When Be at the Hf position (Be(Hf)) in HfO4Si (I41/amd) is calculated with r2SCAN with HSE06 band edges + a polaron self-interaction correction, the E_ZPL (electron capture, initial charge -1) is 5.25 eV, the reorganisation energy λ for electron capture by a centre of charge -1 is 1.31 eV, the ⟨ħω⟩ (e⁻ capture, initial q = -1) is 81 meV, the S (Huang–Rhys, lower bound) for e⁻ capture at q = -1 is 16.3, the classical electron capture barrier for charge state -1 is 2.95 eV and the full width at half maximum of the emission band at 300 K for electron capture at charge -1 is 0.80 eV.

We ran DD-PBE0 on HSE06 geometries on Hg at the Ga position (Hg(Ga)) in GaP (charge 0, spin 1/2, about Cs symmetry, nucleus: P with 4 Ga at 2.36 to 2.37 Å, 3.76 Å from the atom with the most spin, mean of 2 alike) (remark: probably depends on the cell's size; sensitive to the k-mesh) and found that its spin density integrated over the atom's Voronoi cell is 0.038 electrons.

When Au on Mg's site in MgO (Fm-3m) (charge +2, spin 1/2, about D4h symmetry, nucleus: Mg with 6 O at 2.04 to 2.11 Å, 4.29 Å from the atom with the most spin, mean of 2 alike) is calculated with HSE06 (remark: the isotropic part lacks core polarization), the ²⁵Mg Fermi contact term a_iso is -2.67 MHz and the anisotropic ²⁵Mg hyperfine coupling constant b (A∥ = a + 2b) is -0.68 MHz.

We ran ωB97M-V/SMD//B3LYP-D4 on intermediate 2 of the aqueous YCl2(H2O)-OY(OH)2(H2O) + H3PO4 reaction (Y-O bond breaking, cluster model of Y2O3) (3 further explicit waters, etchant at 1 mol/L, a path on which the metal first binds the new group; at this point: with the bond whole and a new group other than water on the metal) and found that its Y-O WBO (bond to leaving group) is 0.46 and its leaving O atom charge (IAO) is -0.81 e.

We ran r2SCAN on r2SCAN+rVV10 geometries on an O atom (bonded to H and C; accepting an H bond from O, donating an H bond to O) of intact adsorbed hexafluoroacetylacetone (enol) on surface-hydroxylated m-HfO2(001) (7.6 OH_br/nm²) (adsorption density 0.95 nm⁻²) (remark: at best metastable, as a reacted form is lower) and found that its atoms-in-molecules (AIM) charge on O in the ground state is -1.22 e, its QTAIM charge of O in the presence of the core hole, including the hole's charge is -0.77 e and its adsorbate Bader electron gain in the core-hole state (overstates charge transfer) is 0.22.

When interstitial H near the interface of amorphous SiO2 on β-Ga2O3(-201) (0.1 Å into the β-Ga2O3 from interface 2, bonded to 1 O at charge +1, bonded to 1 Ga at charge -1) is calculated with HISS (remark: one site in one model; its depth differs with its charge; the same calculation in HSE06 missed its lab check), the (+1/-1) charge transition level above the VBM of β-Ga2O3 is 4.82 eV.

We ran a collision-limit estimate on r2SCAN-D4//PBE0-D3(BJ) with Lindemann falloff on the gas-phase reaction CF2C(OH)CHC(CF3)OH → CF3C(O)CHC(CF2)OH + H (remark: not checked against measurements) and found that its log10 of an upper bound on the rate constant in s⁻¹ at 300 °C, in 100 Pa of N2 is -7.1.

We ran RPBE//rev-vdW-DF2 on the surface step AlH3(N(CH3)3)* → AlH2(N(CH3)3)* + H* on the Al-terminated NiAl(100) surface and found that its Ea from the adsorbed reactant is 0.51 eV and its TS energy vs. gas-phase reactant is -1.43 eV.

We ran r2SCAN+rVV10 on the reaction Si-O + NH3 → Si-NH2 + H-O of one molecule with one Si-O bond in amorphous CaMgSi2O6 (at one 1.68 Å bond picked as typical, with the attacked Si bonded to 4 O, and the leaving O to 2 Si and 1 Ca at angles of 89° and 124° to the bond) (remark: this method missed its lab check on reaction energies; a learned potential made the glass; other bonds change too; the search is unsure in glasses with a metal; includes a lasting rearrangement of the glass) and found that its reaction free energy ΔG (T = 25 °C, p = 1 bar for each gas) is 1.73 eV, its reaction free energy ΔG (T = 400 °C, p = 1 bar for each gas) is 2.41 eV and its reaction free energy ΔG (T = 900 °C, p = 1 bar for each gas) is 3.28 eV.

We ran RPBE on r2SCAN geometries on substitutional Ga on the W site in amorphous Ru46W28N26 (site-averaged) (remark: not checked against measurements; a learned potential made the glass; only 2 sites gave a value) and found that its energy of substitution with Ga and W chemical potentials taken from the bulk elements is 0.71 eV.

We ran rev-vdW-DF2 on C adatom on Ir(211) precovered with 5.5 O atoms per nm² (supercell area of 1.09 nm²) (remark: this method missed its lab check on clean surfaces) and found that its energy of formation from CH4(g) and H2(g) is 1.46 eV and its adsorption energy difference from the bare surface (positive if weaker) is 0.19 eV.

We ran ωB97M-V//ωB97X-D3(BJ) on the gas-phase dissociation Fe(chd)(CO)3 → Fe(CO)3 + chd (chd: 1,3-cyclohexadiene) (remark: not checked against measurements; the double hybrid and the other functionals disagree) and found that its ΔE_diss(0 K) is 2.35 eV.